Simulation summary

| Crystal | System | Functional | Remark | Nuclear quadrupole coupling constant C_Q of ⁶⁷Zn [MHz] | EFG asymmetry parameter η |
|---|---|---|---|---|---|
| amorphous InGaZnO4 quenched at 3 K/ps | Zn atom (bonded to 5 O; 2.36 Å from the defect) at an O vacancy holding one H (charge +1; as H on metal; the missing O was bonded to 1 In, 1 Ga and 1 Zn; nearest metals In at 1.7 Å, Ga at 2.1 Å, Zn at 2.2 Å, Zn at 2.8 Å and Ga at 3.0 Å) | r²SCAN | such values missed their lab check; a learned potential made the glass | -15.4 | 0.76 |